| compound | space group | system | method | remark | result |
|---|---|---|---|---|---|
| CdSnS₂ | P4/mmm | - | rVV10 | - | volume 23.2 Å³/atom |
| LiZrPtTl | F4̄3m | - | DFT (PBEsol) | - | energy of formation -0.61 eV/atom |
| SrHgSi | P6₃/mmc | under uniaxial strain of +2.4% in the [0001] direction | DFT (r2SCAN) | doubtful: the k-mesh, or the interpolation on it, may be too coarse; without LO-TO splitting | top optical phonon 258 cm-1 |
| CaCo₂Si₂ | I4/mmm | lattice fixed to that of CaAg₂Si₂ | DFT (PBEsol) | - | net moment 0.19 μB/atom |
| TiHf2O6 | P-31m | - | DFT (PBEsol) | - | elastic Debye temperature 551.4 K |
| TiHfSSe₃ | P3m1 | - | rVV10 | - | elastic constant C33 43.53 GPa; elastic constant C44 11.45 GPa; Poisson's ratio (Hill average) 0.239 |
| BaTa2F6 | P-31m | - | DFT (r2SCAN) | doubtful | hole mass (harmonic mean over directions) 0.227 m_e |
| YScO₃ (yttrium orthoscandate) | Imma | - | hybrid DFT (HSE06) | - | computed smallest direct gap 5.231 eV |
| Pb₂AlTaO₆ | Pmm2 | - | hybrid DFT (HSE06) | - | volume 12.2 Å³/atom |
| BaSrBiTaO₆ | Cm | - | DFT (LDA) | - | computed smallest direct gap 2.413 eV |
| Y₄In₃GaSe₂ | Pm | under uniaxial strain of +1.6% in the [010] direction | hybrid DFT (HSE06) | - | volume 25.1 Å³/atom |
| Li₃RhO₄ | Cmmm | under biaxial strain of -1% in the (010) plane | hybrid DFT (HSE06) | - | lattice constant a 5.859 Å; lattice constant b 8.005 Å; lattice constant c 2.950 Å; density 4.507 g/cm³; mean distance to the nearest neighbour 1.964 Å; shortest distance from Li to its first shell of neighbours 2.004 Å |
| ZrTiSi | Fmmm | - | hybrid DFT (HSE06) | - | density of states within about 0.2 eV of the Fermi level 0.358 states/eV per atom |
| Al₃PAsSb | Cm | - | DFT (LDA) | - | mean electron mass 0.33 m_e |
| LiYPtSi | F-43m | - | r2SCAN-L | - | energy of formation -0.78 eV/atom |
| TiMo7 | Cmmm | - | hybrid DFT (HSE06) | - | density of states within about 0.2 eV of the Fermi level 0.363 states/eV per atom |